wurtzite GaN, complex formed by the Li interstitial and a Mn dopant on a Ga site (Li_i–Mn_Ga), charge +1, spin 2, about C1 symmetry, nucleus: Ga with 4 N at 1.94 to 1.96 Å, 3.14 Å from the atom with the most spin / HSE06 (remark: the isotropic part lacks core polarization) / principal ⁶⁹Ga hyperfine value (smallest in size) 12.4 MHz / principal ⁶⁹Ga hyperfine value (middle in size) 13.0 MHz / principal ⁶⁹Ga hyperfine value (largest in size) 15.7 MHz